Calculations on As-site S at the (111) ESF in GaAs (gallium arsenide) in F4̄3m (+1 charge state, referenced to the corresponding bulk site on the energetically favored side of the polar fault) with r2SCAN (VASP) (remark: not checked against measurements; uncertain by about 0.005 eV from the potential step across the fault) yield a relative energy of the site with local cubic stacking 1.2 Å from the fault midplane on the cation-face side of -0.001 eV, a site energy at 2.0 Å from the fault center toward the anion face (hexagonal stacking) of -0.019 eV, a site energy ΔE in a hexagonal (h) stacking environment, 4.5 Å from the centre of the planar defect towards the cation-terminated face of -0.019 eV, an E_site (cubic stacking, 5.3 Å from the fault midplane toward the anion face) of -0.002 eV and an E_site (cubic stacking, 8.6 Å from the fault midplane toward the anion face) of 0.003 eV.
Calculations on Ge-site Ga at the (111) ESF in Ge (germanium) in Fd3̄m (charge state -1, relative to its bulk site) with r2SCAN (VASP) (remark: not checked against measurements) yield a site energy ΔE in a cubic (ABC) stacking environment, 1.2 Å from the central plane of the planar defect of 0.018 eV, a relative energy of the site with local hexagonal stacking at a distance of 2.0 Å from the middle of the fault of 0.016 eV, a relative energy of the site with local hexagonal stacking at a distance of 4.5 Å from the middle of the fault of 0.012 eV, a site energy ΔE in a cubic (ABC) stacking environment, 5.3 Å from the central plane of the planar defect of 0.016 eV and a site energy ΔE in a cubic (ABC) stacking environment, 8.6 Å from the central plane of the planar defect of 0.002 eV.
With HSE06 on r2SCAN geometries (VASP), we obtain for Ti_Si at the (111) intrinsic stacking fault in SiC (silicon carbide) in F4̄3m (charge state 0, relative to its bulk site) (remark: not checked against measurements) a site energy ΔE in a hexagonal (h) stacking environment, 0.3 Å from the centre of the planar defect towards the cation-terminated face of -0.097 eV, a site energy at 2.2 Å from the fault center toward the anion face (hexagonal stacking) of -0.013 eV and a relative energy of the site with local cubic stacking 2.8 Å from the fault midplane on the cation-face side of -0.093 eV.
Calculations on interstitial O at the intrinsic stacking fault on (111) in Si in Fd-3m (charge 0, relative to its lowest site in the bulk) with PBEsol on rescaled r2SCAN geometries (VASP) (remark: not checked against measurements) yield a segregation energy at a site with 2 silicon neighbours, 0.0 Å from the fault centre of -0.006 eV.